{"formula": "quartz-type boron arsenate", "sg": "P3_121", "xc": "DFT (r2SCAN)", "mean B Bader volume [Å^3]": 1.1, "mean As Bader volume [Å^3]": 7.1, "mean O Bader volume [Å^3]": 13.5}
{"formula": "Sc3Ni2Ir", "sg": "P4/mmm", "xc": "DFT (r2SCAN)", "mean Sc Bader volume [Å^3]": 10.4, "mean Ni Bader volume [Å^3]": 20.1, "mean Ir Bader volume [Å^3]": 24.4}